Simulation summary

r²SCAN gives rhenium at the gallium position (Re$_{\mathrm{Ga}}$) in wurtzite gallium(III) nitride (charge 0, atom: N with 3 Ga at 1.94 to 1.95 Å and 1 Re at 2.00 Å, 2.0 Å from the defect) a net Bader charge on N in the ground state of -1.52 e and a defect-induced change in the Bader charge on nitrogen of 0.09 e.